Simulation summary

[hybrid DFT (HSE06)] Hf2CI2 [P21/m]: calculated band gap = 0.00 eV
[DFT (r2SCAN)] iridium platinum copper silicide (IrPt6CuSi4) [P-42m]: density = 14.11 g/cm³, cohesive energy = 5.99 eV/atom, states at Fermi level = 0.247 per eV per atom